Task: estimate the r2SCAN result for HfO2 in the orthorhombic Pbcn structure with 6.25% La and 6.25% Ta substitution on the cation sublattice (epitaxially strained to the (001) plane of the polar phase at -2% biaxial strain, in its own lowest-energy orientation, single Hf28La2Ta2O64 SQS) (remark: not checked against measurements).
Answer: energy relative to the polar orthorhombic Pca2_1 film -26.3 meV per formula unit

Q: What does r2SCAN+rVV10 give for a shorted capacitor of polar (Pca21) Hf0.5Zr0.5O2 (001) between Mo(110) electrodes (8 cation planes thick, ordered alloy, bcc Mo strained to fit the film, abrupt single-domain model, polarization counted from cubic fluorite, with Al in place of the metal of the electrode's first plane at its top interface, polarized away from the top interface, planes counted from the interface that the polarization points away from) (remark: not checked against measurements; an electrode reconstructed)?
A: The cation ⟨q_Bader⟩ in cation layer 7 is 2.66 e and the cation ⟨q_Bader⟩ in cation layer 8 is 2.26 e.

Q: What does r2SCAN give for an O atom (bonded to 2 Ga and 1 Zn; 3.98 Å from the defect) at interstitial H (charge +1; as a hydroxyl; nearest metals Ga at 2.4 Å, Ga at 2.5 Å, Zn at 2.8 Å, Zn at 2.8 Å and Ga at 3.0 Å) in amorphous ternary oxide containing gallium and zinc in a mole ratio of 1 to 1 (remark: not checked against measurements; a learned potential made the glass; without the cell's charged background, about 0.2 eV higher per unit of positive charge; with the core hole its sign may differ)?
A: The initial-state O 1s core-level binding energy shift relative to the O average in the defect-free film is 0.08 eV and the initial-state oxygen 1s core-electron binding energy minus that of the same atom without the defect is 0.05 eV.

Q: What does PBEsol ΔSCF on r2SCAN geometries give for an indium substitutional on hafnium next to a tin substitutional on hafnium in monoclinic hafnium dioxide (charge -1, atom: In with 7 O at 2.10 to 2.39 Å, part of the defect) (remark: such values missed their lab check, which had only other elements)?
A: The ΔE_B(In 3d) relative to In_Hf (q = -1) is 0.02 eV.

Q: What does a mean-field microkinetic model on r2SCAN+rVV10//rev-vdW-DF2 (worse than guessing on published processes) give for three-step thermal Cu ALD (Cu(acac)2 → HI → H2) on Cu(111) (doses: 10 Pa for 2 s then 100 Pa for 10 s then 100 Pa for 10 s, with 5 s purges, acac: acetylacetonate) (remark: this model missed its lab check; the precursor already loosens a ligand as it lands; the model has no sink for the precursor's carbon, so any that stays limits growth; no sign that the precursor is stable)?
A: The T_max of the ALD window (temperature scan from 50 to 400 °C) is 400 °C.

Task: estimate the BEEF-vdW on rescaled rev-vdW-DF2 geometries result for substitutional Ag on the Ta site 3.3 Å below the N-terminated ε-TaN(10-11) surface (remark: the same calculation in rev-vdW-DF2 missed its lab check on pure metals).
Answer: E_sub (Ag replacing Ta, solid Ag and Ta as references) 4.70 eV

Q: What does rev-vdW-DF2//r2SCAN+rVV10 give for the etch step (*Ge)Ge(OH)3 + H2O(g) → *GeH + Ge(OH)4(g) (H2O breaking the last Ge-Ge back bond; once the site has reacted with 2 H2O) on Ge(100)-(2×1), with one H on each dimer atom (1.28 nm² cell) (remark: r2SCAN+rVV10 missed its lab check on barriers; may include the relief of strain in an etched pit)?
A: The backward activation energy E_a,b (adsorbed products as reference) is 1.23 eV.

Q: What does r2SCAN molecular dynamics give for the recoil ejection of Cl from the surface of Cl-modified monolayer MoS2 (2.9 Cl/nm²) (T = 0 K, cell area A = 1.40 nm², E_recoil = 4.789 eV, outward and ⊥ surface, Cl bound to 2 substrate Mo atoms, height −4.29 Å relative to the topmost atom, single trajectory)?
A: The mag. moment on the Cl (atomic spheres, 125.3 fs) is 0.40 μ_B, the mag. moment on the Cl (atomic spheres, 159.27 fs) is 0.50 μ_B, the mag. moment on the Cl (atomic spheres, 193.25 fs) is 0.56 μ_B, the mag. moment on the Cl (atomic spheres, 227.22 fs) is 0.60 μ_B, the mag. moment on the Cl (atomic spheres, 265.44 fs) is 0.59 μ_B and the mag. moment on the Cl (atomic spheres, 307.9 fs) is 0.57 μ_B.

Q: What does RPBE//r2SCAN+rVV10 give for the reaction O-H* + GeH4 → O-GeH3* + H2 (first ligand exchange) on α-cristobalite SiO2(101) surface with 4.9 single silanol groups/nm² (1.63 nm² supercell) (remark: not checked against measurements)?
A: The reactant adsorption energy (negative if bound) is 0.11 eV, the E_rxn (non-interacting reactants to non-interacting products) is 0.06 eV, the energy of reaction with all products still adsorbed, relative to the isolated reactants is 0.11 eV and the energy required to desorb the gaseous product is -0.05 eV.

Q: What does r2SCAN give for an In atom (bonded to 5 O at 2.07 to 2.23 Å) in In-Ga-Zn oxide (amorphous, 3:1:1 metal atomic ratio) (pristine, quenched model 6) (remark: such values missed their lab check, which had only other elements; a learned potential made the glass)?
A: The ¹¹⁵In NQCC (C_Q) is -160 MHz and the quadrupolar asymmetry parameter η_Q is 0.08.

Q: What does binary-encounter-Bethe (BEB) theory on G0W0 levels//ωB97X-D3(BJ) give for gaseous MoO(Me-amd)2 (name: bis(N,N'-dimethylacetamidinato)oxomolybdenum) (remark: not checked against measurements)?
A: The k_iz (Maxwellian, T_e = 2 eV) is 2.7e-15 m³/s, the k_iz (Maxwellian, T_e = 3 eV) is 1.4e-14 m³/s, the k_iz (Maxwellian, T_e = 5 eV) is 6.7e-14 m³/s and the k_iz (Maxwellian, T_e = 10 eV) is 3e-13 m³/s.

Task: estimate the transition-state theory with Eckart tunneling on ωB97M-V//ωB97X-D3(BJ) result for the vapor-phase oxidative addition (OA) step Pt(CH2CHCH2)2 + CH3OH → PtH(CH2CHCH2)2(CH3O) (remark: this method missed its lab check on rates; may be far slower at low pressure).
Answer: log₁₀ of the second-order rate constant (cm³ molecule⁻¹ s⁻¹) in the infinite-pressure limit at 100 °C -40.8, log₁₀ of the second-order rate constant (cm³ molecule⁻¹ s⁻¹) in the infinite-pressure limit at 200 °C -35.1, log₁₀ of the second-order rate constant (cm³ molecule⁻¹ s⁻¹) in the infinite-pressure limit at 300 °C -31.3 and log₁₀ of the second-order rate constant (cm³ molecule⁻¹ s⁻¹) in the infinite-pressure limit at 400 °C -28.6

Task: estimate the rev-vdW-DF2 result for atomic phosphorus occupying a subsurface interstice of silicon/titanium-terminated Ti5Si3(0001) (2.1 P/nm², most stable site at depth ≤ 2.15 Å).
Answer: maximum host-atom displacement Δr_max 0.22 Å and host-lattice strain energy 0.41 eV

Q: What does HSE06 on r2SCAN geometries give for AlN (P63mc) with Te on 6.25% of the N sites (3.0×10²¹ cm⁻³) (periodic array of neutral dopants, at the undoped r2SCAN lattice, no spin-orbit coupling) (remark: not checked against measurements; the structure may be peculiar to so small a cell)?
A: The calculated mean energy of the second-lowest majority-spin impurity band in the gap above the valence band edge is 0.87 eV, the calculated lower edge of the second-lowest majority-spin in-gap impurity band relative to the valence band maximum is 0.15 eV, the calculated E_top of the second-lowest majority-spin gap impurity band, referenced to E_V is 1.40 eV, the filling of the second-lowest spin-majority impurity band within the gap is 100 %, the second-lowest majority-spin in-gap impurity-band weight on Te is 48 % and the site-projected weight on the neighbors of Te (second in-gap impurity band from the bottom, majority spin) is 10 %.

Task: estimate the r2SCAN+rVV10 result for the short-circuited TiN(111)/Pca2_1-Hf0.5Zr0.5O2(001)/TiN(111) heterostructure with each electrode terminated by its Ti plane (8 cation planes thick, ordered alloy, rock-salt TiN strained to fit the film, abrupt single-domain model, polarization counted from cubic fluorite, polarized from bottom to top, with one O vacancy between cation planes 2 and 3 from the bottom, on a site that is threefold in the bulk, one per 79 Å², neutral cell) (remark: not checked against measurements; the film became distorted at an interface).
Answer: E_f(vacancy) (vs. O2 at 0 K, uncorrected) 6.82 eV, electrons transferred from defect to bottom-electrode atoms (Bader) 0.05 and Bader electron transfer from the defect to the top electrode atoms -0.01

Task: estimate the r2SCAN result for Ar at a vacancy trap site in iridium (Ir) in Fm-3m (argon with 12 Ir in its first coordination shell) (remark: not checked against measurements; the small cell strains the interstitial, raising its energy).
Answer: ZPE-uncorrected E_bind(Ar_i–vacancy) with attraction taken as positive 8.81 eV and binding energy E_b between the vacancy and the Ar interstitial (zero-point vibrations included, positive if binding is favourable) 8.86 eV

Q: What does rev-vdW-DF2 give for the surface reaction NH3_ads → NH2_ads + H_ads on Mo(321) with 10.8 × 10¹⁴ cm⁻² of preadsorbed F (surface cell area 1.11 nm²) (remark: this method missed its lab check on clean surfaces' barriers)?
A: The E_TS − E_IS, with the adsorbed reactant as initial state is 0.99 eV, the reverse barrier height, E_b,rev, from products at infinite separation on the surface is 1.17 eV and the ΔE_a,app (covered − clean), with gas-phase reference states is 0.72 eV.

Q: What does r2SCAN give for an aluminum substitutional on silicon next to a fluorine substitutional on oxygen in sinoite (disilicon dinitride oxide) (net charge 0 e)?
A: The average partial charge from Bader analysis of 2 nitrogen atoms 3.5 Å away from the defect center is -2.31 e and the Bader atomic charge at a single Si site (distance to defect centre: 3.6 Å) is 3.13 e.

Task: estimate the ωB97X-D3(BJ) result for gaseous MnCp(CO)2(OH2)⁺ (doublet, cation of: aquadicarbonyl(cyclopentadienyl)manganese).
Answer: vibrational zero-point energy 3.481 eV

Q: What does HSE06 give for a carbon substitutional on oxygen next to a magnesium substitutional on hafnium in hafnium zirconate (HfZrO4) in Pc (polar orthorhombic phase, Hf and Zr in alternate (001) planes, charge +1, spin 1/2, on the O site with 2 Hf and 1 Zr at a mean 2.11 Å, about C1 symmetry, nucleus: Hf with 6 O at 2.10 to 2.27 Å and 1 C at 2.26 Å, 2.26 Å from the atom with the most spin) (remark: this charge is never the stable one)?
A: The integrated spin magnetization in the atom's Voronoi volume is 0.054 electrons, the p-orbital spin population in the atom's PAW sphere is 0.001 electrons and the d-orbital spin population in the atom's PAW sphere is 0.051 electrons.

Task: estimate the B3LYP-D4/C-PCM with no outer waters result for the [Cu(NH3)3(H2O)3]³⁺ complex in water (geometry: octahedral, multiplicity: 1).
Answer: Cu-NH3 coordination bond length 1.912 Å, shortest Cu–OH2 bond length 1.945 Å and length of the longest copper–water bond 2.357 Å

Task: estimate the HSE06 result for Fe on Ga's site next to Sc on Ga's site in wurtzite GaN in P63mc (charge 0, spin 5/2, about C1 symmetry, nucleus: Ga with 4 N at 1.94 to 1.96 Å, 3.2 Å from the atom with the most spin) (remark: the isotropic part lacks core polarization).
Answer: ⁶⁹Ga isotropic hyperfine coupling 6.95 MHz and anisotropic part (A∥ − a_iso)/2 of the ⁶⁹Ga hyperfine interaction 1.14 MHz

Q: What does r2SCAN+rVV10 give for the clean Rh(100) surface after uptake of 7.0 H atoms/nm² (1.15 nm² surface cell) (remark: from a provisional projection; its electronic state is in doubt)?
A: The bond-averaged H-Rh ICOHP for added H atoms with Rh coordination number 2 is -2.18 eV and the mean H-Rh bond order (ICOBI) for added H bonded to 2 Rh is 0.34.

Q: What does harmonic transition-state theory on optB88-vdW//rev-vdW-DF2 give for fluorine transfer to the surface (TiF4* → TiF3* + F*) on Si-terminated C54-TiSi2(111) with an initial H adatom density of 17.6 nm⁻² (surface cell area 1.36 nm²) (remark: the same calculation in rev-vdW-DF2 missed its lab check on clean surfaces' barriers; the layer has a lower arrangement that the search missed; the surface itself rearranges; the layer rearranges into a higher form than its reference, and a lower one may exist; the search may have missed a lower arrangement of the layer; may include a further rebuilding of the surface; may be too fast, as any rise to the separated fragments isn't counted)?
A: The log10 of the reactive sticking coefficient at 300 °C, neglecting site blocking by the layer is -9.1.

Q: What does r2SCAN+rVV10 give for a ferroelectric Pca2_1 HfO2(001) film sandwiched between W(110) electrodes under short-circuit conditions (8 cation planes thick, bcc W strained to fit the film, abrupt single-domain model, polarization counted from cubic fluorite, with 1 O removed for each outermost cation at its top interface, polarized toward the top interface) (remark: not checked against measurements; includes any change in the interface's reconstruction)?
A: The energy relative to the stoichiometric interface (O2 reference at 0 K, uncorrected) is 4.98 eV per O removed.

Q: What does rev-vdW-DF2 give for an ordered monolayer of the thiol C8H18S (R-SH → RS* + ½ H2, R = octyl) on adsorbate-free Ni(111) surface (molecules packed at 4.81 per nm², 1 to a cell) (remark: this kind of calculation missed its lab check; such tilts were far too large)?
A: The inclination of the molecular tails to the surface normal is 36 °.

Task: estimate the r2SCAN+rVV10 result for the reaction O-H* + GaMe2(OiPr) → O-GaMe(OiPr)* + CH4 (first ligand exchange) on hydroxylated β-Ga2O3(010), with 5.8 terminal OH and 5.8 bridging OH per nm² (1.37 nm² cell) (remark: not checked against measurements; other bonds change too).
Answer: E(adsorbed products) − E(separated reactants), before desorption -2.62 eV

Task: estimate the PBEsol result for tantalum hopping between interstitial positions in monoclinic zirconium oxide in P21/c (path: the lowest for long-range travel along one line, charge +2) (remark: a rival form or path lies close; the supercell may bias an open shell's anisotropy; not checked against measurements).
Answer: slope of migration energy vs. tensile biaxial strain in the (001) plane -124 meV/% and strain derivative of the migration barrier for uniaxial stress along [100] (tensile strain positive) 28 meV/%

Q: What does r2SCAN give for an O atom (bonded to 1 In and 3 Zn; 2.92 Å from the defect) at an O vacancy holding one H (charge +1; as H on metal; the missing O was bonded to 4 Zn; nearest metals Zn at 1.9 Å, Zn at 2.0 Å, Zn at 2.1 Å, Zn at 2.1 Å and Zn at 3.5 Å) in amorphous In-Zn oxide (In:Zn = 1:5) (remark: such values missed their lab check; a learned potential made the glass)?
A: The electric quadrupole coupling constant C_Q of the O-17 nucleus is 2.84 MHz and the quadrupolar asymmetry parameter η_Q is 0.11.

Q: What does RPBE//rev-vdW-DF2 give for SiH3N(CH3)2* on Co/Si-terminated CoSi(100) bearing 3.2 pre-adsorbed N,N′-dimethylacetamidinate (Me-amd) ligands per nm² (1.56 nm² cell, Me-amd: N,N'-dimethylacetamidinate) (remark: the same calculation in rev-vdW-DF2 missed its lab check on clean surfaces; it may split as it lands; the layer has a lower arrangement that the search missed)?
A: The adsorption energy (negative values indicate binding) is 1.29 eV.

Task: estimate the HSE06 on r2SCAN geometries result for an O atom (bonded to 1 In and 2 Zn at 1.93 to 2.02 Å) in amorphous ternary oxide containing indium and zinc in a mole ratio of 1 to 3 (pristine, quenched model 6) (remark: such values missed their lab check; a learned potential made the glass).
Answer: electric quadrupole coupling constant C_Q of the O-17 nucleus 2.41 MHz

Q: What does HSE06 on r2SCAN geometries give for an O atom (bonded to 1 In and 2 Ga; 3.41 Å from the defect) at interstitial H (charge -1; as H on metal; nearest metals Zn at 1.8 Å, In at 1.9 Å, Ga at 2.9 Å, Zn at 2.9 Å and In at 3.1 Å) in amorphous In-Ga-Zn oxide (In:Ga:Zn = 1:4:1) (remark: such values missed their lab check; a learned potential made the glass; usually not the lowest form at this charge)?
A: The electric quadrupole coupling constant C_Q of the O-17 nucleus is 6.05 MHz.